First-principles data

crystal & space group & system & theory & remark & result \\
\hline
In-Ga-Zn oxide (amorphous, 1:2:1 metal atomic ratio) & - & Ga atom (bonded to 4 O; to 5 O without the defect; 2.84 Å from the defect) at interstitial H (charge +1; as a hydroxyl; nearest metals Ga at 2.3 Å, Ga at 2.6 Å, In at 2.7 Å, Ga at 2.8 Å and In at 3.0 Å) & LAK on r2SCAN geometries & such values missed their lab check; a learned potential made the glass & quadrupole interaction constant C_Q of the ⁷¹Ga nucleus 14.6 MHz \\
amorphous SiO2 on amorphous InGaZnO4 & - & O atom (bonded to 2 Ga at 1.85 to 1.86 Å and 1 Zn at 2.14 Å; 3.2 Å from the defect's centre; 3.5 Å into the amorphous InGaZnO4 from the interface) at an O vacancy with added S (charge 0; 0.7 Å into the amorphous InGaZnO4 from the interface) in a stack & DFT-HSE06 & one small model of the interface & ground-state IAO charge of O -0.92 e \\
Mg/Mo-codoped ZrO2 in the antipolar Pbca phase, 6.25 cation% Mg and 6.25 cation% Mo & - & fully relaxed, single Zr28Mg2Mo2O64 SQS & DFT-r2SCAN & not checked against measurements & calculated bandgap (counting any defect levels) 2.30 eV \\
A-type lanthanum(III) oxide & - & Zr_La-Y_La associate, charge 0, spin 1/2, about Cs symmetry, nucleus: Zr with 5 O at 2.06 to 2.13 Å, part of the defect and with the most spin & r2SCAN on HSE06 geometries & this charge is never the stable one; the sign means little, as η is near 1 & CQ(⁹¹Zr) -49.4 MHz \\
bare β-Ga2O3(010) & - & etch step *Ga + *OH + HBr(g) → *Ga-Br + H2O(g) (HBr turning OH into H2O; once the site has reacted with 1 HBr), 1.37 nm² cell & transition-state theory on HSE06-D3(BJ)//r2SCAN+rVV10 & not checked against measurements; a barrierless path may exist; the barrier may be largely the molecule's release from another site; the surface is metastable, as it has a lower form & log₁₀[r(1 Torr, 250 °C)/s⁻¹] for reaction from the gas phase (r per free site) 3.7; log₁₀[r(1 Torr, 600 °C)/s⁻¹] for reaction from the gas phase (r per free site) 3.3; common logarithm of the rate coefficient in s⁻¹ for crossing the barrier from the adsorbed state at 25 °C 3.3; common logarithm of the rate coefficient in s⁻¹ for crossing the barrier from the adsorbed state at 250 °C 7.1; common logarithm of the rate coefficient in s⁻¹ for crossing the barrier from the adsorbed state at 600 °C 9.2 \\
CH3O(ads) → HCHO(ads) + H(ads) on Al-terminated NiAl(100) & - & - & optB88-vdW//rev-vdW-DF2 & the same calculation in rev-vdW-DF2 missed its lab check & activation energy from the adsorbed reactant 1.41 eV \\
single Pd adatom on clean Ge(100)-p(2×2) with buckled dimers & - & not restricted to non-reactive adsorption & rev-vdW-DF2 & the same calculation in r2SCAN+rVV10 missed its lab check; an atom lies within the surface; it reacts with the surface, and a lower structure may well be missing & adsorption energy relative to the isolated gas-phase atom (positive = exothermic) 4.14 eV \\
Ru2Al3 & I4/mmm & P bound to the Ru vacancy, P coordinated by 4 Ru and 5 Al, one Al displaced from its site onto the Ru sublattice, vacancy formation energy included, P referenced to P2 gas and removed Ru to elemental Ru & r2SCAN+rVV10 on rescaled r2SCAN geometries & not checked against measurements & heat of solution without zero-point correction -0.31 eV; heat of solution with the ZPE correction calculated in r2SCAN -0.27 eV \\